Computed values

Calculations on an N atom (bonded to N and O) of intact adsorbed N2O on hydroxyl-covered monoclinic HfO2(-111) with OH densities of 2.3 nm⁻² (terminal) and 2.3 nm⁻² (bridging) (surface coverage 0.76 nm⁻²) with r²SCAN ΔSCF on r²SCAN+rVV10 geometries (remark: its lab check passed, but had no case like this; less sure, as electrons probably drifted into a level that the hole pulls down) yield an E_B(N 1s) (adsorbate-free surface E_vac = 0, calibrated to one experimental line) of 411.01 eV.
Calculations on tetragonal (P42/nmc) Hf0.5Zr0.5O2 with La on 6.25% of the cation sites and compensating vacancies on 1.56% of the O sites (clamped to the polar phase's (111) plane at -1% biaxial strain, in its own lowest orientation, one quasi-random Hf15Zr15La2O63 cell) with HSE06 on r²SCAN+rVV10 geometries (remark: the same calculation in r2SCAN+rVV10 missed its lab check; the tetragonal cell is distorted, and is tetragonal only on average) yield an energy relative to the polar orthorhombic Pca2_1 film of 4.3 meV per formula unit.
Calculations on the reaction RuCp2 → C10H9Ru* + H* (by C-H scission, on the surface's metal atoms; RuCp2 = bis(cyclopentadienyl)ruthenium) at a full inhibitor layer of acetylacetone (enol) (bound by Hacac → C5H7O2* + ½ H2; 3.4 per nm²) on bare TiN(100) surface (surface cell area 1.78 nm², p = 10 Pa) with transition-state theory on rev-vdW-DF2//r²SCAN+rVV10 (remark: not checked against measurements; from a constrained structure, not a true saddle; with estimated vibrations) yield a log k (base 10, k in s⁻¹) for the surface reaction from the adsorbed state at 250 °C of -41.5.
Calculations on interstitial O in amorphous In-Ga oxide (In:Ga = 3:1) (at a site where it rests at charge 0 as a peroxide ion, with O bonded to Ga at 2.03 Å, Ga at 2.03 Å, In at 2.22 Å, and O bonded to In at 2.25 Å, In at 2.29 Å) with HISS (remark: a learned potential made the glass; not checked against measurements, and a related check on crystals missed; one site in one model) yield an E_c − ε(0/−2) of 1.26 eV and an ε(0/−2) − E_v of 2.03 eV.
Calculations on the gas-phase reaction MoHF4 → MoF3 + HF with ωB97M-V//PBE0-D3(BJ) (remark: not checked against measurements) yield a reaction enthalpy at 298 K of 50.6 kJ mol⁻¹, a G(products) − G(reactants) at 298 K and 1 bar of 7 kJ mol⁻¹, a G(products) − G(reactants) at 500 K and 1 bar of -23 kJ mol⁻¹ and a G(products) − G(reactants) at 700 K and 1 bar of -52 kJ mol⁻¹.
With r²SCAN+rVV10, we obtain for H2O adsorbed on a full inhibitor layer of hexanethiol (bound by HexSH → C6H13S* + ½ H2; 6.1 per nm²) on pristine W(110) (1.48 nm² of surface per supercell) (remark: includes a rearrangement of the surface; the reference surface relaxed to a lower form) a closest O···W contact, O of the molecule to W of the surface of 2.35 Å, a closest H···S contact, H of the molecule to S of the surface of 2.35 Å and a net charge of the adsorbed molecule by Bader charge analysis of -0.04 e.
With rev-vdW-DF2, we obtain for the SiH3SiHSiH3 adsorbate on a Ni/Si-terminated NiSi(010) slab (bulk axes b < a < c) (remark: the surface itself rearranges; a bond is so stretched that an adsorbate may be little more than its pieces; some starts fell apart, so it may be short-lived) a sum of net atomic Bader charges over the adsorbate of 0.17 e, a work function change upon adsorption at one adsorbate per 1.16 nm² of -0.17 eV and a maximum harmonic vibrational wavenumber of the adsorbate of 2121 cm-1.
Calculations on nickel disilicide (NiSi2) in No. 225 (DFT-r2SCAN optimised crystal structure) with HSE06 + Boltzmann transport with a constant relaxation time (remark: the same calculation in r2SCAN missed its lab check on Hall coefficients for a constant mean free path; the mean Hall coefficient's sign depends on the scattering that is assumed) yield a 295 K ordinary Hall coeff. (low field, − for electrons, + for holes) of 3.16 ×10⁻¹⁰ m³/C.